Computed values

| compound | theory | remark | nearest Co neighbor distance in the transition-state geometry of the most favorable hop [angstrom] | Δz from the clean surface's topmost atom, at the saddle point of the hop with the lowest activation energy [angstrom] | Bader charge at the saddle point for the most favorable hop [e] | absolute Hirshfeld spin moment of the adatom at the saddle point of the easiest hop [μB] |
|---|---|---|---|---|---|---|
| Pd/Co(0001) (single adatom) | RPBE | - | 2.45 | 2.02 | -0.23 | 0.28 |
| lone ruthenium adatom on a pseudomorphic Co monolayer film on Cu(100) | DFT-PBEsol | the added element's arrangement is assumed | 2.20 | 1.50 | -0.08 | 1.90 |